First-principles data

1. Co2Ni2Pd [R3m, #160]: SevenNet-l3i5 (machine-learned potential) bulk modulus 191 GPa
2. LiNaPb2S3 [Cm, #8]: PET-MAD-S 1.6 (machine-learned potential) bulk modulus 24 GPa
3. Ag2AlY4Zn [R-3m, #166]: DFT (PBEsol) bulk modulus 71 GPa
4. BaNi3Zn2 [P6/mmm, #191]: DFT (PBEsol) bulk modulus 100 GPa
5. CuGe3Sr [Fmm2, #42]: r2SCAN meta-GGA bulk modulus 71 GPa
6. AgCsF6Pb [P312, #149]: SevenNet-0 (machine-learned potential) bulk modulus 16 GPa
7. Ni3Sc2Y [P4/mmm, #123]: PET-OMat-S (machine-learned potential) bulk modulus 96 GPa
8. Ti4Ir2Ru [P-1]: PET-OMat-S (machine-learned potential) bulk modulus 195 GPa